DFT results

crystal; space group; case; theory; remark; result
CF3 adsorbed on Ir(100); -; -; rev-vdW-DF2; -; "closest C(ads)–Ir(surf) contact 2.08 Å; d_max(F-C) within the adsorbate 1.37 Å"
magnesia; Fm-3m; boron-titanium pair (B_{Mg}–Ti_{Mg}), charge -1, spin 1, about Cs symmetry, nucleus: O with 5 Mg at 1.96 to 2.07 Å, 3.68 Å from the atom with the most spin, mean of 2 alike; DFT-HSE06; -; "smallest-magnitude principal value of the ¹⁷O hyperfine tensor -7.14 MHz; principal component of A(¹⁷O) with the second-largest magnitude -7.39 MHz; principal component of A(¹⁷O) with the largest absolute value -12.5 MHz; A_iso^core(¹⁷O) 1.17 MHz"
α-quartz SiO2(10-10) with 7.6 vicinal silanols per nm²; -; "etch step (*O)SiF3 + HF(g) → *OH + SiF4(g) (HF breaking the last Si-O back bond, with a neighbouring group of the surface as the proton's relay; once the site has reacted with 2 HF), 1.31 nm² cell"; rev-vdW-DF2//r²SCAN+rVV10; "r2SCAN+rVV10 missed its lab check on barriers; a better way to the gas may need less; a higher saddle may lie on the way; other bonds change too; the saddle covers only a later part of the step"; ΔE_overall (maximum of later-state minus earlier-state energy, incl. desorption) 0.68 eV
Cl diffusion along the coincidence interface of Cu(111) with N-terminated wurtzite AlN(000-1); -; matched at 13:9 surface cells, rotated by 13.9°, AlN strained by -2.2% and -2.2%; DFT-r2SCAN; "this method missed its lab check; an idealized interface; the cell's two interfaces act on each other across the thin layer"; "[-101] diffusion activation energy, migration plus any defect formation 0.72 eV; [1-21] diffusion activation energy, migration plus any defect formation 0.72 eV; activation energy in the easiest direction minus the bulk value -0.72 eV; lowest grain-boundary diffusion activation energy relative to bulk, including the segregation energy -2.30 eV"
reaction CoCp2* → Co(cyclo[CCHCHCHCH])(Cp)* + H* on Co/Si-terminated CoSi(100) precovered with 10.2 H per nm²; -; 1.56 nm² cell; r²SCAN+rVV10//rev-vdW-DF2; "the same calculation in rev-vdW-DF2 missed its lab check on clean surfaces' barriers; any barrier to entering the layer is left out; the slab's lower magnetic state isn't used"; transition-state energy relative to the gas-phase reactant -0.77 eV
polar orthorhombic (Pca21) Hf0.5Zr0.5O2 with Ga on 12.5% of the cation sites and compensating vacancies on 3.12% of the O sites; -; clamped to the polar phase's (001) plane at 0% biaxial strain, in its own lowest orientation, one quasi-random Hf14Zr14Ga4O62 cell; r²SCAN+rVV10; -; "cell volume per cation 33.32 Å³; mean of the two in-plane normal stresses (positive in tension) -0.1 GPa"
gas-phase conversion of Mo(N(CH3)2)4 to Mo(N(CH3)2)3(SiHCl2) by SiH2Cl2 with elimination of HN(CH3)2; -; -; PW6B95-D3(BJ)//ωB97X-D3(BJ); "not checked against measurements; part of the path wasn't followed, so the barrier may be higher"; 298 K enthalpy of the transition structure for elementary step 2 of 2 on the singlet PES relative to infinitely separated reactants 85.4 kJ mol⁻¹
gaseous W(C2Me2)(CO)5; -; name: (2-butyne)pentacarbonyltungsten; ωB97X-D3(BJ); -; "net atomic charge of tungsten in the Hirshfeld scheme 0.04 e; Hirshfeld charge on the 2-butyne ligand 0.06 e; minimum Hirshfeld fragment charge of one carbonyl ligand -0.07 e; max. signed Hirshfeld charge on one CO ligand 0.00 e"
molybdenum; Im-3m; Cl-F complex (substitutional Cl and off-center substitutional F on two Mo sites), 108-site supercell, 2.41 Å apart, on lattice sites 2.73 Å apart, sharing no host neighbours, F beside 4 Mo; DFT-r2SCAN; "this method missed its lab check on indium's pairs in Cu and Ag; may include binding to the vacancy beside F; the interaction reaches far, so further shells and periodic images may matter"; binding energy (positive for attraction) 1.824 eV
LaF3(0001) slab; -; ligand transfer F* + TiBr4 → Br* + TiFBr3, which hands Br to a top La atom (originally bonded to 9 F), 1.33 nm² cell; RPBE//r²SCAN+rVV10; "r2SCAN+rVV10 missed its lab check on barriers; a higher saddle may lie on the way; other bonds change too; the saddle may be that of another motion"; "activation barrier relative to the adsorbed state 0.34 eV; transition-state energy relative to the separated reactants 0.65 eV; reverse barrier from the adsorbed products 0.53 eV; max_(i<j) (Ej − Ei) along the reaction path, including desorption 0.65 eV"
ScAl; Pm-3m; free-standing (111) nanofilm (thickness 1.07 nm), 11 atomic layers, both faces Al-terminated, 300 K, current along [1-21]; RPBE on rescaled r²SCAN geometries; not checked against measurements; "ballistic conductance normalised to width 4.79 G₀/nm; area-specific ballistic conductance G_bal/A 0.343 ×10¹⁵ S/m²; ratio of ballistic conductance per cross-sectional area to that of the bulk 0.893; conductivity normalised by its bulk value at the same constant τ 0.522"
oxidation of the Si-Si linkage in SiF3-SiH(SiH3)2 (a molecular model of silicon) in aqueous media with H2O2 as the oxidant; -; 3 further explicit waters, etchant at 1 mol/L, multistep oxidation; ωB97M-V/SMD//B3LYP-D4; this method missed its lab check; "Gibbs free energy barrier at 25 °C (largest rise from the reactants or any preceding minimum) 59.2 kJ mol⁻¹; log10 of the Eyring rate constant per bond (s⁻¹) at 25 °C and 1 M etchant 2.4; log10 of the bimolecular Eyring rate constant per bond (L mol⁻¹ s⁻¹, 25 °C, dilute limit) 2.4"